{"compound": "γ-TiAl", "space_group": "P4/mmm, tetragonal", "method": "PBEsol", "lowest ω_opt(Γ) (< 0 if imaginary) [cm-1]": 271.1}